First-principles data

| Formula | Case | Method | Remark | Distance from the attacked S to the leaving S [Å] | Distance from the attacked S to the molecule's Br [Å] | Distance from the molecule's Br to the transferred H [Å] | Distance from the leaving S to the transferred H [Å] |
|---|---|---|---|---|---|---|---|
| amorphous phase of GeS2 | reaction S-S + HBr → S-Br + H-S of one molecule with one S-S bond, at one 2.06 Å bond picked as typical, with the attacked S bonded to 1 S and 1 Ge, and the leaving S to 1 S and 1 Ge at an angle of 102° to the bond, with the molecule beside it, before it reacts | r2SCAN+rVV10 | a learned potential made the glass | 2.06 | 5.92 | 1.43 | 5.75 |